{"formula": "FeCo3", "sg": "Pmmm, no. 47", "xc": "r2SCAN", "magnetization M [Bohr magnetons per atom]": 2.0}